{"compound": "CsLiSnN₂", "space_group": "#115", "system": "+1% biaxial strain in the (001) plane, other dimensions held", "method": "GW (G0W0@PBE)", "computed band gap [eV]": 1.01}